First-principles data

NaCuMnSe2 in Cm, +1.6% biaxial strain in the (001) plane, other dimensions held / r2SCAN / me* 0.20 m₀
silver thioarsenate in Pmn21, orthorhombic, +2% biaxial (100) strain at constant perpendicular cell length / r2SCAN / me* 0.16 m₀
C2H4P4 in Cc, monoclinic / LDA (remark: doubtful) / me* 1.62 m₀
C6H7N3O3 in P21/c, monoclinic, -0.8% (001) biaxial strain / optB88-vdW (remark: doubtful) / me* 4.03 m₀
C20H12F2N4O4 in C2/c, +0.5% biaxial strain in the (100) plane / LDA / me* 7.83 m₀
C12H4F4Cl2Se2 in P-1, triclinic, -1% uniaxial deformation along [010] / rVV10 (remark: doubtful) / me* 5.75 m₀
wolframite indium tantalate, -3% [100] uniaxial strain, lateral dimensions fixed / LAK / me* 1.15 m₀
Ga2SnSi3O11 in P1, triclinic, at the lattice parameters of Al2SnSi3O11 / r2SCAN+D3(BJ) / me* 0.59 m₀
palmierite-type Ba3Nb2O8, +1% biaxial (0001) strain at constant perpendicular cell length / revTPSS / me* 0.43 m₀
molybdenum trioxide-II / r2SCAN (remark: doubtful) / me* 1.08 m₀
AgNCO in P21/m, at 3 GPa / rev-vdW-DF2 (remark: doubtful) / me* 1.70 m₀
Rb2UO4 in Cmmm / MS-PBEl (remark: doubtful) / me* 8.18 m₀
ZrSiC2 in P63mc / LDA / me* 0.45 m₀
KHCl2 in R-3m, rhombohedral / HSE06 / me* 0.50 m₀
cyclodecasulfur (S) in C2/c / rev-vdW-DF2 / me* 0.67 m₀
CdInGaGeN4 in I-4, tetragonal, -3% [100] uniaxial strain, lateral dimensions fixed / LAK / me* 0.15 m₀
Li2SiSO6 in R3, rhombohedral / mBEEF / me* 1.03 m₀
silver gallium sulfide in R-3m, rhombohedral / optB88-vdW / me* 0.16 m₀
C8H6O4S2W in P-1, triclinic, pressurized to 1 GPa / HSE06+D3 / me* 2.80 m₀
K2CdSnI6 in R3, rhombohedral, -2% (0001) biaxial strain / HSE06 / me* 0.34 m₀
Pb2NbIrO6 in Fm-3m, cubic / r2SCAN / me* 0.29 m₀
gallium dibromide in C2/m, monoclinic, pressurized to 3 GPa / LAK / me* 0.37 m₀
cinnabar (mercury sulfide) in P3221, trigonal, +4.5% [1-100]/[11-20] shear strain / HSE06+D3 / me* 0.54 m₀ [expt.: unstrained HgS (sphalerite, F-43m): electron mass 0.045 m_e]
C4H4GaI3N2 in P-1, triclinic, -1.6% (001) biaxial strain / rVV10 (remark: doubtful) / me* 6.63 m₀
Cs2InH5 in P4/mmm, tetragonal, -1% uniaxial deformation along [110] / TASK / me* 0.47 m₀
Pb3MgS4 in P4/mmm, +2% biaxial strain in the (001) plane / SCAN / me* 0.18 m₀
B2PAs in R3m, rhombohedral, +1.2% (10-10) biaxial strain / GLLB-SC / me* 0.30 m₀
GaAl3BN5 in R3m, on the lattice of InAl3BN5 / TASK / me* 0.40 m₀
CsNaBr2 in P4/nmm, +0.75% biaxial strain in the (001) plane / r2SCAN (remark: doubtful: the cell isn't fully relaxed) / me* 0.37 m₀
CsRb2CdF5 in Immm, orthorhombic, -2.25% (100) biaxial strain / GLLB-SC / me* 0.69 m₀
Na3TeF in Pm-3m, +1.5% biaxial strain in the (001) plane / LDA / me* 0.22 m₀
BaAgCuSe2 in Cmme / HSE06 (remark: doubtful) / me* 0.46 m₀